Ti(CH3NCH2)(N(CH3)2)Cl2 adsorbed on Si-terminated C54-TiSi2(111) was studied in rev-vdW-DF2, where its shortest adsorbate-to-substrate Ti–Si bond distance equals 2.57 angstrom, its shortest bond between an Ti atom of the adsorbate and an Ti atom of the surface equals 3.06 angstrom, its shortest adsorbate-to-substrate C–Si bond distance equals 1.94 angstrom, its shortest adsorbate-to-substrate C–Ti bond distance equals 2.58 angstrom, its shortest adsorbate-to-substrate N–Si bond distance equals 1.82 angstrom and its shortest adsorbate-to-substrate Cl–Ti bond distance equals 2.62 angstrom.